First-principles data

## (010) Cs2O6BrCl surface (No. 8), 12.8 Å thick film
MACE-MPA-0 (machine-learned potential) results
surface energy σ: 0.18 J m⁻²